DFT results

Ir-Pd compound IrPd<sub>3</sub> (P-6m2) | SevenNet-l3i5 (machine-learned potential) | bulk modulus 199 GPa
TiSiC<sub>2</sub> (P3m1) | PW91 | m<sub>e</sub>* 0.91 mₑ
ordered MnSe<sub>0.5</sub>Te<sub>0.5</sub> (P3m1) | MACE-MPA-0 (machine-learned potential) (remark: not the ground state) | heat of formation -0.3 eV/atom
HfSi6C4Ge3 (R3m) | DFT-PBE | heat of formation 0.1 eV/atom